DFT results

Task: estimate the SevenNet-l3i5 (machine-learned potential) result for BaSrCu2Cr2As4 in C222.
Answer: formation energy -0.58 eV/atom